Computed values

Calculations on CsCoFeO4 [I-4, no. 82] with r²SCAN+U+rVV10 yield a volume of 19.4 Å³ per atom. Calculations on LiMnCl3 [C2/m, no. 12] with r²SCAN+U yield a density of 2.61 g/cm³ and an energy above competing phases of 32 meV/atom. With r2SCAN, we obtain for PbGeO3 [Pm-3m] a shear modulus of 120 GPa and a Young's modulus of 298 GPa. With PBE, we obtain for Ca4LaSbAs2 [I4/mcm, no. 140] an energy of formation of -1.04 eV per atom. Calculations on BaSrZn4P4 [P4/mmm, no. 123] with PBE0 yield an energy of formation of -0.76 eV per atom. With r2SCAN, we obtain for LaB2 [P6/mmm] a density of 6.42 g/cm³, a cohesive energy of 5.70 eV/atom and a states at Fermi level of 0.59 per eV per atom. Calculations on LaAsTe [I4/mmm, no. 139] with PBE yield a net moment of 0.00 μB per atom. With r2SCAN, we obtain for V3B4C [P6_3/mmc, no. 194] a net moment of 0.00 μB per atom.